cesium hexachlorocerate(IV) (space group Fm-3m, no. 225) by PBEsol+U (remark: doubtful: the differences between the cells may be largely numerical noise or rounding) -> K<sub>0</sub> 10 GPa
Pt3CuSi6 (space group R-3m) by BEEF-vdW -> calculated band gap E<sub>g</sub> 0.00 eV
CsPbBr<sub>3</sub> (caesium lead bromide) (space group P4/mbm, tetragonal), uniaxial [001] strain of -3% by B3LYP -> calculated band gap E<sub>g</sub> 3.17 eV
RhFeCaP<sub>2</sub> (space group I-4m2, tetragonal) by MACE-MPA-0 (machine-learned potential) -> min. optical phonon freq. at Γ (imag. as negative) 140.0 cm^-1
V<sub>2</sub>AgScO<sub>7</sub> (space group C2, monoclinic) by HSE06 -> mean atomic volume 13.8 Å^3/atom
Ag<sub>2</sub>Sb<sub>2</sub>MnSe<sub>6</sub> (space group C2, monoclinic), 44% unlike-species pairs, C2 ordering by r2SCAN -> E<sub>f</sub> -0.33 eV per atom
Mg<sub>4</sub>SiGe<sub>3</sub>P<sub>2</sub>As<sub>6</sub> (space group P1, triclinic), uniaxial [001] strain of +1.5% by r2SCAN -> harmonic mean of the directional hole effective masses 0.246 m_e, E<sub>strained</sub> − E<sub>unstrained</sub> 1.199 meV per atom, uniaxial stress (+ tensile, − compressive) 1.097 GPa
Ga<sub>2</sub>Ir<sub>3</sub>Fe (space group P4/mmm, tetragonal), ε<sub>biax</sub> = +2% in the (110) plane by r2SCAN -> calculated band gap E<sub>g</sub> 0.00 eV